Computed values

According to GGA-PBEsol, LuCoPO in P4/nmm, no. 129 (biaxial ε∥ = -0.75%, (001) plane) has a lowest zone-center optical phonon frequency (negative if imaginary) of 73.49 1/cm.

According to vdW-DF3-opt2, NbTi2C2N in P3m1 (on the lattice of HfTi2C2N) has a calculated energy band gap of 0.00 eV.

According to GFN1-xTB (tight binding), Ga3AlBAs5 in Imm2, no. 44 has a V/N of 21.1 Å³/atom.

According to GGA-PBEsol, GaAlN2 in R3m, no. 160 (+2% (10-10) biaxial strain, out-of-plane dimension fixed) (remark: without LO-TO splitting) has a maximum zone-center phonon frequency (no LO-TO splitting) of 738 1/cm.